formula & symmetry & system & method & remark & result & observed \\
\hline
PdAu2Sn intermetallic & F-43m, #216 & - & RPBE & - & density of electronic states g(E) within roughly 0.2 eV on either side of the Fermi level 0.354 states/eV per atom; Fermi velocity averaged over the Fermi surface 8.902 10⁵ m/s & - \\
CuAl intermetallic & P4/mmm, #123 & - & PBE+rVV10L & - & density of electronic states g(E) within roughly 0.2 eV on either side of the Fermi level 0.310 states/eV per atom & - \\
Hf4AuCu intermetallic & C2/m, #12 & -2% biaxial strain in the (001) plane & PBEsol & - & density of electronic states g(E) within roughly 0.2 eV on either side of the Fermi level 0.487 states/eV per atom; strain energy per atom 10.53 meV per atom; half-trace of the in-plane stress tensor (compression negative) -4.485 GPa & - \\
Co3NiGeSi3 & R3, #146 & - & PBE & - & density of electronic states g(E) within roughly 0.2 eV on either side of the Fermi level 0.406 states/eV per atom & - \\
PbSnBi2 intermetallic & P3m1, #156 & +1.5% biaxial strain in the (0001) plane & PW91 & - & density of electronic states g(E) within roughly 0.2 eV on either side of the Fermi level 0.290 states/eV per atom & - \\
CdMnTe2 (cadmium manganese telluride) & P-3m1, #164 & - & WC & - & density of electronic states g(E) within roughly 0.2 eV on either side of the Fermi level 0.450 states/eV per atom; Fermi velocity averaged over the Fermi surface 3.870 10⁵ m/s; spin polarisation of the electronic states near the Fermi level -7.33 %; max. atomic spin moment m_s 3.970 μ_B & - \\
gupeiite (Fe3Si) & - & - & PBE & - & density of electronic states g(E) within roughly 0.2 eV on either side of the Fermi level 0.748 states/eV per atom; Fermi velocity averaged over the Fermi surface 2.599 10⁵ m/s; spin polarisation of the electronic states near the Fermi level -12.16 %; max. atomic spin moment m_s 2.509 μ_B; direction-averaged ω_p 3.977 eV; orientationally averaged ρλ figure of merit 10.76 10⁻¹⁶ Ω m² & ordered moment 2.2 μB (DO3, for Fe, Fe [B] site, 8 Fe neighbours) \\
RuSi (ruthenium silicide) & P63/mmc, #194 & started as NiAs type & rSCAN & - & density of electronic states g(E) within roughly 0.2 eV on either side of the Fermi level 0.475 states/eV per atom; Fermi velocity averaged over the Fermi surface 2.355 10⁵ m/s & - \\
cubic ReO3 & Pm-3m & +2% uniaxial strain along [001] & LDA & doubtful & density of electronic states g(E) within roughly 0.2 eV on either side of the Fermi level 0.210 states/eV per atom & - \\
CoAl3 & P4/mmm & - & rSCAN & - & density of electronic states g(E) within roughly 0.2 eV on either side of the Fermi level 0.345 states/eV per atom; Fermi velocity averaged over the Fermi surface 5.193 10⁵ m/s & - \\
PbCdSSe & Pmm2 & - & r2SCAN & - & density of electronic states g(E) within roughly 0.2 eV on either side of the Fermi level 0.063 states/eV per atom & - \\
AuCuSn2 intermetallic & Pnnm, #58 & +2% uniaxial strain along [001] & LDA+SOC & - & density of electronic states g(E) within roughly 0.2 eV on either side of the Fermi level 0.338 states/eV per atom & - \\